DFT results

Formula, Symmetry, System, Method, Remark, Result
ordered Hg0.2Zn0.8Te0.6S0.4, "P1, #1", -, LDA, doubtful: it includes the strain energy of another functional's geometry, formation energy -0.48 eV per atom
Sc4Zr2Bi2ON, "I4/mmm, #139", -, HSE, -, density of states within about 0.2 eV of the Fermi level 0.412 states/eV per atom
Gd5YAg4Al2, "I4/mmm, #139", -, SevenNet-0 (machine-learned potential), -, volume 24.8 Å³ per atom
FrAu2CuTe2, "C2/m, #12", -, r2SCAN+D3(BJ), doubtful, mean electronic relative permittivity 7.143; long-wavelength refractive index (mean over directions) 2.673
Ra2SeF2, "I4/mmm, #139", -, PBEsol+D4+SOC, doubtful, hole mass (harmonic mean over directions) 0.917 m_e
BaPt2Ni, "R-3m, #166", -, GGA-PBEsol, without LO-TO splitting, highest zone-center phonon frequency 208 cm⁻¹
InVO2, "R-3m, #166", "[0001], [1-100] shear strain component = +1.5%", GGA-PBEsol, -, lowest optical phonon at the zone centre (negative if imaginary) 51.62 cm⁻¹
Al6BAs7, "R3m, #160", -, HSE, -, mean electron effective mass 0.14 electron masses